formula & symmetry & case & method & remark & result \\
\hline
Ti2InN & P63/mmc & Hf substituting for Ti, 1 in 16 & DFT (r2SCAN) & - & electronic DOS in a window of about ±0.4 eV centered on the Fermi energy 0.503 states/eV per atom \\
V10Si6C & P-31m & Ta_V center (site 3 of 3), 1 of 20 replaced & hybrid DFT (HSE06) & - & electronic DOS in a window of about ±0.4 eV centered on the Fermi energy 0.473 states/eV per atom \\
A15 triniobium tin & - & La_Nb center, 1 of 24 replaced & hybrid DFT (HSE06) & - & electronic DOS in a window of about ±0.4 eV centered on the Fermi energy 0.787 states/eV per atom \\
SnZn4Ag3Sr2 & C222 & Ga_Zn center (site 1 of 3), 1 of 12 replaced & hybrid DFT (HSE06) & - & electronic DOS in a window of about ±0.4 eV centered on the Fermi energy 0.382 states/eV per atom \\
Ti8Si2CN3 & Cm & - & hybrid DFT (HSE06) & - & electronic DOS in a window of about ±0.4 eV centered on the Fermi energy 0.346 states/eV per atom; ΔH_mix relative to Ti4SiN2 (Cmcm) and Ti4SiC2 (Cmcm) -8.361 meV/atom \\
RhY2Si2 & C2/m & neutral V_Si center (next to 3 Rh, 1 Si and 5 Y), supercell size: 30 atoms & DFT (r2SCAN) & - & electronic DOS in a window of about ±0.4 eV centered on the Fermi energy 0.558 states/eV per atom \\
AgRh2Zr2 & P4/mbm & Ti_Zr center, 1 of 12 replaced & DFT (r2SCAN) & - & electronic DOS in a window of about ±0.4 eV centered on the Fermi energy 0.639 states/eV per atom \\
Cr3Ti4N7 & I4mm & Pb_Ti center (site 2 of 4), dopant: Pb, 25% & DFT (r2SCAN) & not the ground state & electronic DOS in a window of about ±0.4 eV centered on the Fermi energy 0.260 states/eV per atom; spin polarisation in the vicinity of the Fermi level 2.98 %; total spin moment ms of the cell 8.004 μ_B; maximum atom-resolved spin moment 2.723 μ_B \\
BaPd4BiP2 & P4/mmm & Sb substituting for Bi, 1 in 4 & DFT (r2SCAN) & - & electronic DOS in a window of about ±0.4 eV centered on the Fermi energy 0.573 states/eV per atom \\
AlB2-type TiB2 & P6/mmm & - & DFT (LDA) & - & electronic DOS in a window of about ±0.4 eV centered on the Fermi energy 0.143 states/eV per atom \\
Ta2Hf3Se10 & C2/m & - & BEEF-vdW & - & electronic DOS in a window of about ±0.4 eV centered on the Fermi energy 0.311 states/eV per atom \\
ZrSc3Sb2 & P-4m2 & neutral Sb_Sc center (5-fold site), supercell size: 24 atoms & MVS & - & electronic DOS in a window of about ±0.4 eV centered on the Fermi energy 0.766 states/eV per atom \\
Zn3AuBa2 & Fmmm & Cd_Au center, 1 of 4 replaced & PBEsol+D3(BJ) & - & electronic DOS in a window of about ±0.4 eV centered on the Fermi energy 0.738 states/eV per atom \\
Ga7Ni3 & Im-3m & Fe_Ni center, 1 of 12 replaced & DFT (r2SCAN) & - & electronic DOS in a window of about ±0.4 eV centered on the Fermi energy 0.332 states/eV per atom \\
Ti3C & Immm & - & DFT-PBEsol & - & electronic DOS in a window of about ±0.4 eV centered on the Fermi energy 0.930 states/eV per atom \\
Bi2AgPt & P-3m1 & - & optB88-vdW & - & electronic DOS in a window of about ±0.4 eV centered on the Fermi energy 0.381 states/eV per atom \\
Pt2MoGe3 & Pmc21 & - & WC & - & electronic DOS in a window of about ±0.4 eV centered on the Fermi energy 0.270 states/eV per atom \\
Sc7Si2Te2 & Imm2 & P substituting for Te (7-fold site), 1 in 6 & rev-vdW-DF2 & - & electronic DOS in a window of about ±0.4 eV centered on the Fermi energy 1.021 states/eV per atom \\
MnTi2Se6 & C2/m & In_Ti center, 1 of 6 replaced & DFT (r2SCAN) & - & electronic DOS in a window of about ±0.4 eV centered on the Fermi energy 0.268 states/eV per atom; spin polarisation in the vicinity of the Fermi level 23.44 %; total spin moment ms of the cell 8.739 μ_B; maximum atom-resolved spin moment 3.310 μ_B \\
ordered Zr0.5Ti0.5Se2 & P2/m & Re_Ti center, 1 of 4 replaced & optB88-vdW & - & electronic DOS in a window of about ±0.4 eV centered on the Fermi energy 0.328 states/eV per atom; spin polarisation in the vicinity of the Fermi level 1.01 %; total spin moment ms of the cell 2.651 μ_B; maximum atom-resolved spin moment 1.513 μ_B \\
Ti5TaAl6 & Cmmm & V substituting for Ti (next to 8 Al, 1 Ta and 3 Ti), 1 in 15 & r2SCAN+D3(BJ)-ATM & - & electronic DOS in a window of about ±0.4 eV centered on the Fermi energy 0.689 states/eV per atom \\
ScCu9Ga2 & C2/m & - & BEEF-vdW & - & electronic DOS in a window of about ±0.4 eV centered on the Fermi energy 0.465 states/eV per atom \\
HfZrCGe & P-6m2 & neutral Zr-on-Ge antisite (next to 6 Hf), 32-atom cell & DFT (r2SCAN) & - & electronic DOS in a window of about ±0.4 eV centered on the Fermi energy 0.405 states/eV per atom \\
SrCaPd2CuGe3 & P1 & - & hybrid DFT (HSE06) & - & electronic DOS in a window of about ±0.4 eV centered on the Fermi energy 0.395 states/eV per atom; ΔH_mix relative to Ca2Pd2CuGe3 (Amm2) and Sr2Pd2CuGe3 (Amm2) 3.800 meV/atom \\